Simulation summary

When ScRbO2 (No. 194) is calculated with RPA on RPBE's orbitals, for r2SCAN+rVV10's lowest face, the surface formation energy calculated within the random-phase approximation (RPA) is 0.82 J m⁻².

When CuScHf2N4 (Cmmm) is calculated with RPA on RPBE's orbitals, for r2SCAN's lowest face, the surface formation energy calculated within the random-phase approximation (RPA) is 1.30 J m⁻².

We ran RPA on RPBE's orbitals, for r2SCAN+rVV10's lowest face on PbTlPt (No. 129) and found that its surface formation energy calculated within the random-phase approximation (RPA) is 0.71 J m⁻².

We ran RPA on RPBE's orbitals, for r2SCAN's lowest face on boron suboxide (No. 166) and found that its surface formation energy calculated within the random-phase approximation (RPA) is 2.98 J m⁻².